Simulation summary

At the PBEsol level, AgNi₂Sn in No. 225 shows an incompressibility of 158 GPa.
According to PET-OMAD-S (machine-learned potential), Ca3MgS4 in Pm-3m has an incompressibility of 61 GPa.
According to PBEsol, ScInN₂ in No. 160 has an incompressibility of 142 GPa.
According to PBEsol, In₄As₃N in No. 215 has an incompressibility of 67 GPa.
At the PBEsol level, SnSi₃ in No. 156 shows an incompressibility of 73 GPa.
According to PBEsol, GaBP₂ in No. 160 (under +5.4% shear between [0001] and [11̄00]) has an incompressibility of 110 GPa.
At the PBEsol level, rock-salt ScAs in Fm-3m shows an incompressibility of 93 GPa.
When NiAl (Pm-3m) is measured, the bulk modulus is 166 GPa. At the PBE level, B2 NiAl in Pm-3m shows an incompressibility of 159 GPa.